formula; space group; case; functional; remark; result
triclinic Ba7NiIr8F48; P1; -; DFT-r2SCAN; -; mean atomic volume 14.4 Å^3/atom
Sc3GaO6; R-3; -; DFT-r2SCAN; -; "calculated density 4.39 g cm⁻³; cohesive energy per atom 6.60 eV atom⁻¹"
LaBiO3; C2/m; -; DFT-r2SCAN; -; "calculated density 7.04 g cm⁻³; cohesive energy per atom 5.47 eV atom⁻¹"
monoclinic Gd12Ga4O23; Pm; gap: HSE06, wavelength: 589, thickness: 500; r2SCAN with independent particles and HSE06's gap, at 589 nm; -; "index of refraction at λ = 589 nm (if hν is below the direct bandgap) 2.09; birefringence at 589 nm (if below the direct band gap) 0.030"
orthorhombic SrGdAlO4; Cmcm; -; DFT-r2SCAN; -; "calculated density 6.62 g cm⁻³; energy relative to competing phases 29 meV per atom; cohesive energy per atom 6.37 eV atom⁻¹"
Ba4Mg3Al4O12; I4/mmm; -; DFT-r2SCAN; -; magnetic moment 0.00 μB/atom
monoclinic Mg3Be4Te7; C2; -; DFT-r2SCAN; -; incompressibility 48 GPa
AgInGe2O6; C2/c; -; an optimally tuned hybrid (PBE-based, with a spin-orbit correction); -; theoretical direct–fundamental bandgap difference (optimally tuned hybrid functional) 0.03 eV
tetragonal Mo2GeB2; P4/mbm; slab: large; DFT-r2SCAN; −1.20 eV on another face; O adsorption energy (r2SCAN) -0.93 eV
tetragonal YOs2B2; I4/mmm; -; DFT-r2SCAN; -; ΔHf -0.45 eV atom⁻¹
tetragonal La2ZnO4; P42/ncm; -; DFT-r2SCAN; -; magnetic moment 0.00 μB/atom
triclinic Mg9Ni6Ga4O21; P-1; -; DFT-HSE06; the magnetic order is undecided; magnetic moment 0.10 μB/atom
3R-CuInO2; -; -; RPA on RPBE's orbitals, for r2SCAN+rVV10's lowest face; -; RPA surface energy 0.88 J m⁻²
Lu2Mn2O7; Fd-3m; -; r2SCAN+U; -; ΔHf -2.89 eV atom⁻¹
tetragonal MoMn2FeSn8; P422; -; DFT-r2SCAN; -; magnetic moment 0.77 μB/atom
orthorhombic ordered Hg0.25Cd0.5Zn0.25O; Pmn21; -; DFT-r2SCAN; -; "modulus of rigidity 17 GPa; elastic modulus (E) 50 GPa"